r²SCAN+rVV10 predicts that ordered GaTe0.75Se0.25 (No. 194) has a G of 17 GPa and a Young modulus of 42 GPa. DFT-r2SCAN predicts that CaRh3Te6 (No. 162) has a G of 17 GPa and a Young modulus of 46 GPa. DFT-r2SCAN predicts that MgGaAlSnN4 (I-4) has a volume of 12.3 A^3/atom. DFT-r2SCAN gives SrSO4(112) (No. 88) a specific surface energy of 0.50 J/m2. DFT-HSE06 gives Cu2GeO3 (P63/mmc) a volume of 23.5 A^3/atom. the study of a defect (r²SCAN, against HSE06's band edges, with one trapped carrier's self-interaction removed) gives a substitutional Be impurity at the Al site in ScIn5GaAl5TeS17 (No. 1) a formation energy of the defect with the Fermi level at mid-gap, under growth conditions that favour it of 0.88 eV. r²SCAN+rVV10 gives Ba5Bi3O (I4/mcm) a calculated band gap of 0.36 eV. DFT-r2SCAN gives Nb12BeAl4BC6 (P-6) a ΔE_f of -0.46 eV per atom. DFT-r2SCAN predicts that the (10-1) surface of Sr2IrTaO6 (P21/c) has a valence band maximum below the vacuum level of 3.63 eV. DFT-HSE06 gives Ge3Mo2O12 (No. 15) a calculated band gap of 3.86 eV. DFT-PBEsol gives Ca2Pd6B (Fm-3m) a G of 53 GPa and a Young modulus of 141 GPa. DFT-r2SCAN predicts that LiMgScNb6O11(11-20) (No. 156) (remark: on (11−20), next to Nb) has a ΔE‡_diss from CH4(g) (r²SCAN) of 0.27 eV, a CH4 dissociation barrier relative to the adsorbed molecule at the r2SCAN level of 0.55 eV, a r²SCAN transition state energy for dissociative chemisorption of CH4 of 0.27 eV and a r2SCAN dissociative adsorption energy of CH4 (adjacent fragments) of -0.64 eV.